{"formula": "bare Ge(100), with buckled dimers (p(2×2)) versus amorphous SiO2 with 4.1 OH per nm²", "case": "initial uptake of BCl3 with no inhibitor, precursor at 10 Pa", "xc": "transition-state theory on optB88-vdW//r²SCAN+rVV10 (no better than guessing on published processes)", "remark": "r2SCAN+rVV10 missed its lab check on sticking probabilities; first steps on ideal surfaces, not a film's selectivity; one patch of a glass that a learned potential made; the limits are for a further step that takes 1 s or no time; the slab has a lower form; this approach missed its lab check on selectivity; uptake on bare Ge may be too low", "lower limit on log10 of the uptake rate on the bare Ge surface normalized to that on SiO₂ at 400 °C": -6.2, "lower limit on log10 of the uptake rate on the bare Ge surface normalized to that on SiO₂ at 500 °C": -6.9, "lower limit on log10 of the uptake rate on the bare Ge surface normalized to that on SiO₂ at 600 °C": -7.4, "log10 uptake rate ratio (bare Ge/SiO₂, 400 °C, upper bound)": 0.8, "log10 uptake rate ratio (bare Ge/SiO₂, 500 °C, upper bound)": 1.2, "log10 uptake rate ratio (bare Ge/SiO₂, 600 °C, upper bound)": 1.5}